crystal; symmetry; system; theory; work function φ [eV]
V4Pd; Fmmm; (100) surface, 9.2 Å film; r2SCAN meta-GGA; 3.9